Crystal & Symmetry & Theory & Average volume per atom [Å³ per atom] \\
\hline
orthorhombic Ge7O40SiSr24 & Imm2 & r2SCANh & 15 \\